DFT results

1. (0001) face of ruthenium with 25% of its hcp hollows filled by oxygen in a 2×2 superstructure, intact adsorbed HI, coverage 0.99 per nm²: r2SCAN on r2SCAN+rVV10 geometries (remark: at best metastable, as a reacted form is lower) work function Φ of the adsorbate/substrate system 4.62 eV
2. bare Ti(0001) surface, reacted acetic acid (split into C2H3O (on Ti) and OH (on Ti)), coverage 0.84 per nm²: r2SCAN on r2SCAN+rVV10 geometries (remark: other products may be lower) work function Φ of the adsorbate/substrate system 3.88 eV
3. bare Pd(111) surface, intact adsorbed aniline, coverage 0.95 per nm²: r2SCAN on r2SCAN+rVV10 geometries work function Φ of the adsorbate/substrate system 4.15 eV
4. bare cubic TaN(100), distorted, intact adsorbed MoOCl4, coverage 0.65 per nm²: r2SCAN on r2SCAN+rVV10 geometries (remark: the thin slab distorts; the surface is metastable, as it has a lower form; partly dissociated, with a bond stretched by over 18%; at best metastable, as a reacted form is lower) work function Φ of the adsorbate/substrate system 4.95 eV
5. bare Cu(111) surface, intact adsorbed GeCl2, coverage 1.14 per nm²: r2SCAN on r2SCAN+rVV10 geometries (remark: at best metastable, as a reacted form is lower) work function Φ of the adsorbate/substrate system 4.82 eV
6. bare Mo(110) surface, reacted SF4 (split into S (on Mo) and 4 × F (on Mo)), coverage 0.89 per nm²: r2SCAN on r2SCAN+rVV10 geometries (remark: other products may be lower) work function Φ of the adsorbate/substrate system 4.79 eV
7. p(2×2)-O/Ir(111) (0.25 ML, fcc hollow), intact adsorbed SiMeCl3, coverage 0.98 per nm²: r2SCAN on r2SCAN+rVV10 geometries (remark: at best metastable, as a reacted form is lower) work function Φ of the adsorbate/substrate system 5.12 eV
8. bare Co(0001) surface, reacted HI (split into I (on Co) and H (on Co)), coverage 1.19 per nm²: r2SCAN on r2SCAN+rVV10 geometries (remark: other products may be lower) work function Φ of the adsorbate/substrate system 4.75 eV